DFT results

dissociation step *CH₂OH → *CH₂ + *OH on the (111) facet of Cu
functional: RPBE//rev-vdW-DF2
forward barrier E_a,fwd, referenced to the adsorbed reactant: 1.08 eV

CaAg (Cmcm, #63)
functional: r2SCAN + spin-orbit coupling
remark: not checked against measurements
ρ₀λ product along a (constant mean free path approximation): 17.8 ×10⁻¹⁶ Ω m²
b-axis ρ₀λ figure of merit in the constant-mean-free-path approximation: 15.5 ×10⁻¹⁶ Ω m²
resistivity–mean free path product for transport along c, constant-λ approximation: 10.2 ×10⁻¹⁶ Ω m²
directionally averaged resistivity–mean free path product, constant-λ approximation: 13.7 ×10⁻¹⁶ Ω m²

atomic N adsorbed on Ru(0001), with a full layer of H in fcc hollows, coverage 0.99 per nm²
functional: rev-vdW-DF2
remark: not checked against measurements; at best metastable, as a reacted form is lower in r2SCAN+rVV10; a bond of the surface opens
E_slab+ads − E_slab − E_ads,free: -4.45 eV
binding energy relative to ½ N₂ (negative = more stable than ½ N₂): 0.71 eV

aqueous conversion of [NbO(C3H2O4)(OH)(H2O)2] (distorted octahedral, singlet, ligand bound by 2 carboxyl O) to [NbO(C3H3O4)(OH)2(H2O)2] (octahedral, singlet, ligand bound by 1 carboxyl O, protonated at carboxyl O), balanced by liquid water; ligand, in any protonation state: malonate
functional: ωB97M-V/SMD//B3LYP-D4 with no outer waters
remark: not checked against measurements
standard Gibbs free energy change at 25 °C: 1.0 kJ mol⁻¹

the gas-phase dissociative ionization e⁻ + Ta(NtBu)Cl → Ta(NtBu) + Cl⁺ + 2 e⁻
functional: r2SCAN-D4//ωB97X-D3(BJ)
remark: not checked against measurements
E_th (thermochemical, 0 K): 17.85 eV

a-TiO₂ (4.1 OH/nm²), reaction [C6H6N]* + Ti(NMe2)4 → NMe2* + [C6H6N]Ti(NMe2)3 (Ti(NMe2)4 = tetrakis(dimethylamido)titanium) at a full inhibitor layer of aniline (bound by aniline + OH* → C6H6N* + H2O; 2.7 per nm²), less one molecule per cell,, 1.46 nm² surface unit cell, gas-phase pressure of 10 Pa
functional: transition-state theory on HSE06-D3(BJ)//r2SCAN+rVV10
remark: not checked against measurements; no saddle was found; one patch of a glass that a learned potential made; the products lie above the transition state; with estimated vibrations
log10 of the reaction probability at 250 °C: -2.1

Br-terminated Si(100)-(2×1) (one Br per dimer atom), one impact of a neutral 50 eV Ar atom, incident along the normal, aimed at a point 0.1 Å from the highest atom, which is Br, on a line that passes 0.10 Å from Br 2.1 Å above the top and 0.70 Å from Si at the top, slab at 0 K, depths below the host's highest atom, negative above it
functional: r2SCAN molecular dynamics
remark: one trajectory, not a mean
instantaneous separation r between the projectile and its nearest neighbour at 0.8 fs: 3.88 Å
instantaneous separation r between the projectile and its nearest neighbour at 5 fs: 3.23 Å
instantaneous separation r between the projectile and its nearest neighbour at 9.2 fs: 2.58 Å
instantaneous separation r between the projectile and its nearest neighbour at 13.5 fs: 1.94 Å
instantaneous separation r between the projectile and its nearest neighbour at 19.5 fs: 1.35 Å
instantaneous separation r between the projectile and its nearest neighbour at 33.1 fs: 2.96 Å

fluorinated monoclinic ZrO2(-111), with 18.0 F per nm², reaction Zr* + 4 F* + 2 SiBr4(g) → Zr vacancy + ZrF2Br2(g) + 2 SiFBr3(g) at a top Zr atom (originally bonded to already come out onto the surface, 6.4 Å from its site, and has 6 F), in a rebuilt form of the surface, 1.33 nm² cell
functional: r2SCAN+rVV10
remark: this method missed its lab check on which materials etch; the surface has many rebuilt forms, and lower ones may exist; the surface is metastable, as it has a lower form
overall energy of reaction per atom etched: 1.79 eV

SiO₂ on the (0001) and (000-1) surfaces of 4H-SiC, Si atom (bonded to 1 O at 1.61 Å, 2 C at 1.86 to 1.88 Å and 1 Si at 2.17 Å; bonded to the added Si; 0.6 Å into the 4H-SiC from the interface at the Si face (0001) of 4H-SiC) at Si on C's site (charge 0; 1.1 Å into the 4H-SiC from the interface at the Si face (0001) of 4H-SiC) in a stack
functional: HSE06
remark: one small model of the interface
Si IAO charge (ground state): 1.09 e

pre-reactive complex for gas-phase ligand exchange between MoO₂Br₂ and AlH(CH₃)₂ to form MoH(O)₂Br and Al(CH₃)₂Br, spin singlet
functional: r2SCAN-D4//ωB97X-D3(BJ)
remark: not checked against measurements
relative enthalpy ΔH at 298 K (isolated reactants taken as zero): -87.0 kJ mol⁻¹

amorphous InGaZnO4, O atom (neighbours Ga at 1.91 Å (which has 4 O), Ga at 1.92 Å (4 O), Ga at 1.97 Å (5 O), Zn at 2.06 Å (6 O)), defect-free, quenched sample 2, 1 eV broadening, energy scale calibrated to ZnO's measured peak
functional: r2SCAN with a full core hole
remark: not checked against measurements; a learned potential made the glass
O K-edge XAS peak cross-section (1st of 2 peaks): 1.13 Mb
cross section at the 2nd of 2 maxima in the O K-edge NEXAFS: 0.84 Mb

O interstitial in amorphous In-Ga-Zn-O (In:Ga:Zn = 1:1:4), at a site where it rests at charge 0 as a peroxide ion, with O bonded to Zn at 1.94 Å, Zn at 2.02 Å, Zn at 2.26 Å, and O bonded to In at 2.11 Å, In at 2.19 Å
functional: HSE06 (relaxed in HSE06)
remark: a learned potential made the glass; not checked against measurements, and a related check on crystals missed; the RPA puts such levels lower in energy; one site in one model
(-2/0) CTL below the CBM: 0.82 eV